Mo (Im-3m), adsorbed atomic H on the (110) surface, unreconstructed, with the step along [1-11], on the vicinal (5 4 -1) surface with terraces 11.5 Å wide, one H per 8.1 Å of step, with H at the step, bonded to 2 Mo of the step's edge | r2SCAN+rVV10 on rescaled PBEsol geometries (remark: not checked against measurements) | relative energy ΔE with respect to the most favorable terrace site: -0.09 eV
nickel (Fm-3m, no. 225), atomic oxygen adsorbed on the (111) surface, hcp-hollow O, 3-fold coordinated by terrace Ni in the middle of a terrace 12.0 Å across, non-reconstructed (557) slab with close-packed A-type edges (square microfacets), 7.3 Å of step per O atom | RPBE on rescaled PBEsol geometries (remark: not checked against measurements) | relative energy ΔE with respect to the most favorable terrace site: 0.12 eV